{"compound": "HCOOH(a) → HCO(a) + OH(a) on Ir(111) precovered with 3.9 × 10¹⁴ CO/cm²", "system": "cell cross-section 1.03 nm^2", "method": "harmonic transition-state theory on RPBE//rev-vdW-DF2", "remark": "any barrier to entering the layer is left out", "log10 of the reaction probability per collision from the gas (300 °C, if the layer doesn't block it)": -13.9}